Calculated properties

compound	space group	system	method	remark	electron band mass [m_0]
TiWO5	Pm	at 5 GPa	GGA-PBE	doubtful	0.68
zinc aluminate spinel	-	-	GGA-PBE	-	0.34
hexagonal yttrium oxysulphide	-	ε_biax = +1% in the (11-20) plane	GGA-PBE	-	0.68
tetragonal BaPbHf2O6	#123	ε_biax = -1.6% in the (001) plane	r²SCAN+SOC	-	0.92
tetragonal Ca3BN3	#123	under uniaxial strain of +1.5% in the [100] direction	DFT-LDA	-	0.36
ferroelectric LiNbO3	R3c	+0.8% biaxial strain in the (10-10) plane	GGA-PBEsol	doubtful	1.32
MgO	Fm-3m	-	GGA-PBEsol	-	0.34
titanium dibromide	-	2D sheet	r2SCAN meta-GGA	-	1.26